First-principles data

Task: estimate the DFT (PBEsol) result for Cl at a vacancy of Al near Al on Cu's site in CuAl2 (copper dialuminide) (#140) (remark: not checked against measurements).
Answer: formation energy relative to that of off-center Cl on Cu's site -0.56 eV